First-principles data

A surface Hf atom (bonded to 6 O, and to C of the adsorbate; 1.6 Å below the adsorbate-free surface's top heavy atom) beside the adsorbed product of the step O-H* + AlMe3 → O-AlMe2* + CH4 on hydroxylated monoclinic HfO2(-111), with 2.3 terminal OH and 2.3 bridging OH per nm² (coverage 0.76 per nm²) was studied in HSE06 ΔSCF on r²SCAN+rVV10 geometries (remark: its lab check passed, but had no case like this; its calibration, in a metal, may not carry over; the product may have lower forms; less sure for a transition metal in a compound), where its binding energy E_b of the hafnium 4f7/2 level with respect to the vacuum level of the surface without adsorbates (calibrated to one measured line) equals 21.57 eV.